First-principles data

| formula | space group | system | method | remark | result |
|---|---|---|---|---|---|
| reaction MoCpCl2* → MoCl2* + (Cp)* on Mo(110) | - | - | rev-vdW-DF2 | this method missed its lab check; only an estimate, as no saddle converged | activation barrier from the adsorbed reactant 0.82 eV |
| Hf6CoBi2 | No. 189 | r2SCAN-relaxed structure | r2SCAN | - | ballistic conductance per area (across the (0001) plane) 0.722 ×10¹⁵ S/m²; ballistic conductance per area (across the (10-10) plane) 0.183 ×10¹⁵ S/m²; ballistic conductance per area (across the (11-20) plane) 0.183 ×10¹⁵ S/m²; ballistic conductance per area (across the (10-11) plane) 0.642 ×10¹⁵ S/m² |
| amorphous mixed oxide of indium, gallium and zinc in the atomic proportions 3:1:2 | - | In atom (neighbours O at 2.09, 2.12, 2.19, 2.19, 2.25 and 2.29 Å; nearest metal Ga at 2.77 Å; 2.64 Å from the defect) at interstitial H (charge 0; as H on metal; nearest metals Zn at 1.7 Å, In at 2.6 Å, In at 2.7 Å, Zn at 3.0 Å and Ga at 3.0 Å) | LAK on r2SCAN geometries | a learned potential made the glass; the structure isn't a minimum in HSE06; the isotropic part lacks core polarization; this form is never the stable one in HSE06 | isotropic ¹¹⁵In hyperfine coupling -73.2 MHz; principal ¹¹⁵In hyperfine value (smallest in size) -70.9 MHz; principal ¹¹⁵In hyperfine value (middle in size) -72.2 MHz; principal ¹¹⁵In hyperfine value (largest in size) -76.5 MHz |
| bare (111)-oriented iridium surface | - | F atom (bonded to Ir of the surface) of reacted SF4 (split into F3S (on Ir) and F (on Ir)), surface coverage 0.98 nm⁻² | r2SCAN ΔSCF on r2SCAN+rVV10 geometries | not checked against measurements; other products may be lower | core-level F 1s binding-energy shift (relative to F bonded to S in gaseous SF4, the mean over its unlike such atoms, after adding the adsorbate-free surface's work function) -6.69 eV; initial-state part of the F 1s shift (relative to F bonded to S in gaseous SF4, the mean over its unlike such atoms, after adding the adsorbate-free surface's work function) -2.67 eV; final-state (screening) part of the F 1s shift (relative to F bonded to S in gaseous SF4, the mean over its unlike such atoms, after adding the adsorbate-free surface's work function) -4.02 eV |
| splitting of Al(CH2CHCH2)(CH3)2* into Al(CH3)2* + CH2CHCH2* on the mixed aluminum/cobalt-terminated CoAl(110) surface | - | - | harmonic transition-state theory on optB88-vdW//rev-vdW-DF2 | the same calculation in rev-vdW-DF2 missed its lab check on barriers; a bond is so stretched that an adsorbate may be little more than its pieces; only an estimate, as no saddle converged | log10 of the forward rate constant in s⁻¹ (200 °C) 12.7; log10 of the forward rate constant in s⁻¹ (300 °C) 12.8; log10 of the forward rate constant in s⁻¹ (400 °C) 12.9 |
| clean (-111) facet of m-HfO2 | - | etch step *HfF + HF(g) → *HfF-F + H (on 1 O) (HF splitting its H-F bond; once the site has reacted with 1 HF), A = 1.31 nm² per surface cell | r2SCAN+rVV10 | not checked against measurements | adsorption energy before reaction (negative if bound) -1.29 eV; reaction energy (from the separated reactants to the product) -1.54 eV |
| the gas-phase reaction TiCpCl3 → TiCl3 + Cp | - | - | PBE0-D3(BJ) | - | shortest Ti-C distance to the leaving ligand in the reactant 2.338 Å; longest Ti-C distance to the leaving ligand in the reactant 2.350 Å; total Wiberg-Mayer bond order to the leaving ligand 1.36; Bader charge on the leaving ligand in the reactant -0.27 e; electronic dissociation energy to unrelaxed fragments 387 kJ/mol |
| elementary step SiClI2* + * → SiClI* + I* on NiSi2(111) with Si termination | - | - | optB88-vdW//rev-vdW-DF2 | the same calculation in rev-vdW-DF2 missed its lab check | activation barrier from the adsorbed reactant 0.51 eV |
| cubic zinc-blende GaN with 20.8% of the cations substituted by B | - | stress-free, Ga38B10N48 SQS supercell, one configuration | r2SCAN+rVV10 | not checked against measurements | energy relative to the wurtzite phase 28.2 meV per formula unit |
| the aqueous oxidation of the Ge-H bond of Ge(GeH3)3-H (a cluster model of germanium) by H2O2 | - | 3 further explicit waters, etchant at 1 mol/L, one-step oxidation | PBE0-D3(BJ)/SMD//B3LYP-D4 | this method missed its lab check | Gibbs energy of the reactant complex relative to the separated reactants (25 °C) 26.7 kJ/mol; Gibbs energy of the transition state relative to the separated reactants (Ge-O forms, H-O forms, Ge-H breaks, O-O breaks and 4 H transfers, 25 °C) 116.6 kJ/mol; Gibbs energy of the product complex relative to the separated reactants (25 °C) -334.6 kJ/mol |
| the gas-phase dissociation Se(OEt)2⁺ → Se(OEt) + OEt⁺ (rearranged) | - | - | ωB97M-V//ωB97X-D3(BJ) | not checked against measurements | dissociation energy at 0 K 0.60 eV |
| gas-phase dissociative ionization e⁻ + SiH3(NEtMe) → SiH2(NEtMe)⁺ + H + 2 e⁻ | - | - | B2GP-PLYP-D3(BJ)//ωB97X-D3(BJ) | not checked against measurements | thermochemical threshold energy at 0 K 9.82 eV |
| substitutional chlorine impurity (Cl_O) in amorphous In-Ga-Zn-O of composition In:Ga:Zn = 5:1:6 | - | site: O, original coordination: 3 In (2.14, 2.20, 2.21 Å), Fermi level: CBM, reference states: ½Cl2 and ½O2 | HSE06 | a learned potential made the glass; not checked against measurements; one site in one model | formation energy (charge +1) 0.92 eV |
| InAs (F-43m) with S on 3.12% of the As sites (5.6×10²⁰ cm⁻³) | - | periodic array of neutral dopants, at the undoped r2SCAN+rVV10 lattice, no spin-orbit coupling | r2SCAN | not checked against measurements | dopant scattering potential for electrons (rms matrix element times cell volume, between states 0.90 Å⁻¹ apart and 1.27 eV from the band edge) 93 eV Å³ |
| gaseous FeCpCl(CO)2 | - | name: dicarbonylchloro(cyclopentadienyl)iron | ωB97X-D3(BJ) | - | shortest Fe-C distance (center to ligand) 1.803 Å; longest Fe-C distance (center to ligand) 2.113 Å; Fe-Cl distance 2.265 Å; C-Fe-C angle 96 degrees; C-Fe-Cl angle 87 degrees; C-Fe-Cp angle 126 degrees |
| β-Ga2O3 | - | In substituting for Ga (In_Ga), octahedral Ga position, charge q = 0, defect density 1e20 cm⁻³, cell setting with b < c < a | r2SCAN + T-matrix and Boltzmann transport | this method missed its lab check | lattice thermal conductivity at 300 K (along a) 13.1 W/(m K); lattice thermal conductivity at 300 K (along b) 21.0 W/(m K); lattice thermal conductivity at 300 K (perpendicular to a and b) 16.8 W/(m K) |
| Al(N(CH3)2)Cl2 adsorbate on Al3Ti(110) with Al termination | - | - | RPBE//rev-vdW-DF2 | the same calculation in rev-vdW-DF2 missed its lab check | adsorption energy (negative if bound) -1.29 eV; formation energy (against Al(s), CH4(g), NH3(g), HCl(g) and H2(g)) -1.27 eV |
| the reaction CH3NH* → CH3* + NH* on Si-terminated Mo5Si3(110) | - | - | optB88-vdW//rev-vdW-DF2 | not checked against measurements | reaction energy (each species adsorbed separately) -0.37 eV |
| ordered Hf0.5Zr0.5O2 | No. 4 | P substituting for Zr (P_Zr), ordered alloy | r2SCAN with HSE06 band edges | the host's gap may be too narrow; this method missed its lab check | transition level above valence band (+1/-1) 3.25 eV; transition level below conduction band (+1/-1) 2.46 eV |
| gas-phase reaction Si(nPr)Cl3 → SiHCl3 + propene | - | - | transition-state theory on PBE0-D3(BJ) | not checked against measurements | log10 of the high-pressure rate constant in s⁻¹ (200 °C) -21.3; log10 of the high-pressure rate constant in s⁻¹ (300 °C) -15.3; log10 of the high-pressure rate constant in s⁻¹ (400 °C) -11.0 |
| P(OEt)3 adsorbed on hydroxylated α-Al2O3(0001), with 15.3 bridging OH per nm² | - | adsorbed without dissociation, 0.73/nm² | ωB97M-V//r2SCAN+rVV10 | not checked against measurements | adsorption energy (negative if bound) -1.09 eV |
| Au | Fm-3m | in shear on (111) along [-1-12], other stresses relaxed | r2SCAN | - | strain normal to the plane (at 1.4% shear strain) 0.0 %; strain normal to the plane (at 3.5% shear strain) 0.1 %; strain normal to the plane (at 7% shear strain) 0.9 % |
| extra Ru atom in organosilicate glass (SiCOH) with CH2 as a quarter of its bridges | - | energetically preferred site of each cell, arithmetic mean over cells | r2SCAN+rVV10 on r2SCAN geometries | not checked against measurements; the glass is a bond-switching model; an electronic state is unsure; inside a band | transition level above valence band (+3/+2) -1.30 eV |
| gaseous MgPh2 | - | - | PBE0-D3(BJ) | - | Mg-C distance (centre to ligand) 2.079 Å; intrinsic atomic orbital charge on the central Mg 1.41 e; Bader charge on the central Mg 1.58 e |
| the reaction cyclo[CH(SiI3)CHCHCHCH]* → cyclo[CH(SiI2)CHCHCHCH]* + I* on Si-terminated C49-TiSi2(021) (axes a < c < b) | - | - | rev-vdW-DF2 | - | I-Si distance in the transition state (breaking bond) 2.94 Å; magnitude of the transition state's imaginary frequency (rigid slab) 27 cm-1; net Bader charge on the adsorbate in the transition state -1.30 e; zero-point correction to the forward barrier -0.03 eV |
| wurtzite Al0.75Sc0.25N:Si with 6.25% cation-site substitution and 2.08% of cation sites vacant for charge compensation | - | (0001) film, -1% epitaxial strain, one Al32Sc12Si3N48 SQS supercell | r2SCAN+rVV10 | this method missed its lab check | electromechanical coupling kt² 12.1 % |
| Cl-covered Si(001)-2×1, strained by −1.5% in its plane | - | reaction H(g) + Cl* → HCl(g) (abstraction by a radical) at a surface Si atom, lateral cell area of 2.29 nm² | HSE06-D3(BJ)//r2SCAN+rVV10 | not checked against measurements | adsorption energy before reaction (negative if bound) -0.02 eV; reaction energy (from the separated reactants to the separated products) -0.33 eV; reaction energy (from the separated reactants to the adsorbed products, before desorption) -0.59 eV; desorption energy of the gaseous product 0.26 eV |
| Cu adatom on monolayer 1H-MoS2 (free-standing, one S vacancy in the upper face) under 4% biaxial tension | - | deposited from above, final relaxed position, 80 atoms in the periodic sheet | HSE06+rVV10 on r2SCAN+rVV10 geometries | - | highest filled level relative to the vacuum (on the atom's side) -5.98 eV; lowest empty level relative to the vacuum (on the atom's side) -5.05 eV |
| Ca2Ni3Ge2 | No. 51 | r2SCAN-optimized geometry with lattice parameters b < c < a | PBEsol | - | ballistic conductance per area (across the (001) plane) 0.157 ×10¹⁵ S/m²; ballistic conductance per area (across the (100) plane) 0.382 ×10¹⁵ S/m²; ballistic conductance per area (across the (010) plane) 0.506 ×10¹⁵ S/m²; ballistic conductance per area (across the (110) plane) 0.502 ×10¹⁵ S/m²; ballistic conductance per area (across the (101) plane) 0.292 ×10¹⁵ S/m²; ballistic conductance per area (across the (011) plane) 0.454 ×10¹⁵ S/m² |
| elementary step CH3N* + * → CH3* + N* on NbSi2(10-12) with Si termination | - | - | rev-vdW-DF2 | not checked against measurements; the surface itself rearranges | reaction energy (each species adsorbed separately) -0.33 eV |
| zinc-blende ZnSe | F-43m | Sn on Se's site | DD-RSH-CAM | - | transition level above valence band (0/-1) 2.15 eV; transition level below conduction band (0/-1) 0.93 eV; transition level above valence band (-1/-2) 2.73 eV; transition level below conduction band (-1/-2) 0.35 eV |
| dissociative electron attachment to gas-phase Al(CF3)3 forming CF3⁻ and Al(CF3)2 | - | - | ωB97M-V//ωB97X-D3(BJ) | not checked against measurements | thermochemical threshold energy at 0 K 1.47 eV |